InP, Cr_In defect, spin-polarized, total moment 2 μB at charge state +1 and 3 μB at charge state 0 / r²SCAN + one-dimensional multiphonon theory with HSE06 coupling (remark: may be a broken-symmetry spin state; from an extrapolated curve; other routes probably dominate; such values missed their lab check badly, and real capture can be far faster) / direct NMP electron capture cross section, 300 K, charge state +1 2.3e-20 cm²
monoclinic Ga2O3, P_O defect, O site surrounded by 3 Ga atoms averaging 1.91 Å away, m_tot(q = 0) = 1 μB, m_tot(q = -1) = 0 μB / HISS + one-dimensional multiphonon theory with HSE06 coupling (remark: one charge is never the lowest (negative U); depends on where the coupling is taken; such values missed their lab check badly, and real capture can be far faster) / direct NMP electron capture cross section, 300 K, charge state 0 2.7e-16 cm²
monoclinic ZrO2 (P21/c), C on O's site, on the O site with 4 Zr neighbours at a mean 2.21 Å, net spin 1 μB at charge +1 and 0 μB at charge 0, in a metastable form at charge +1 / r²SCAN + one-dimensional multiphonon theory with HSE06 coupling (remark: one charge is never the lowest (negative U); the host also self-traps holes; depends on where the coupling is taken; such values missed their lab check badly, and real capture can be far faster) / direct multiphonon-emission cross section for valence-band hole capture at 300 K, q = 0 6.5e-20 cm²
corundum (Al2O3), Vac_O-Mg_Al associate, spin-polarized, total moment 0 μB at charge state +1 and 1 μB at charge state 0 / r²SCAN + one-dimensional multiphonon theory with HSE06 coupling (remark: depends on where the coupling is taken; such values missed their lab check badly, and real capture can be far faster) / direct multiphonon-emission cross section for valence-band hole capture at 300 K, q = 0 8.1e-20 cm²